Simulation summary

r²SCAN predicts that the Mg-Ni-Al compound MgNi₂Al (#225) has a mean Bader effective charge Q_B of Mg of 1.59 e, a mean Bader effective charge Q_B of Ni of -1.53 e and a mean Bader effective charge Q_B of Al of 1.46 e.
r²SCAN+rVV10 gives FrPtSb (P21/c) a minimum Pt–Sb interatomic distance of 2.57 Å and a minimum Fr–Pt interatomic distance of 3.37 Å.
r²SCAN+rVV10 gives cesium lithium sulfide (CsLiS) (#129) an E_hull of 0.0 meV atom⁻¹, a cohesion energy of 3.24 eV/atom and a density of 3.75 g/cc.
r²SCAN gives sodium lithium tin fluoride (NaLiSnF₆) (#163) a hole effective mass in the ab plane of 34 m_0 and a hole effective mass along the c axis of 19 m_0.
r²SCAN+rVV10 predicts that C20H32CoN10O8 (P-1) has a calculated minimum direct band gap of 1.84 eV.
r²SCAN predicts that Sc₇C₂Cl₁₀ (#12) has a C11 of 60.9 GPa, a C12 of 18.0 GPa, a C13 of 21.7 GPa, a C22 of 118 GPa, a C23 of 13.9 GPa and a C33 of 48.7 GPa.
r²SCAN+U shifted to the HSE06 gap gives YMn₂AlO₂(BO₃)₂ (#7) a refractive index for 589 nm light polarised at an angle of 4° to the a-axis of 1.78, an index of refraction at 589 nm almost perpendicular to the ab-plane of 1.81 and a refractive index n_b at 589 nm of 1.83.
r²SCAN predicts that La4Mg5Co2 (P2/m) has a bulk modulus B of 37 GPa.